| formula | space group | method | remark | E_f [eV per atom] |
|---|---|---|---|---|
| Hf3Mn4Al | R-3m | PET-OMat-S (machine-learned potential) | - | -0.21 |
| WPt2SSe5 | P3m1 | DFT-LDA | doubtful: it includes the strain energy of another functional's geometry | -0.33 |
| Li2HfF6 | P312 | GGA-PBEsol | - | -3.44 |
| ZrVMoGa4 | I-4m2 | LDA+SOC | - | -0.42 |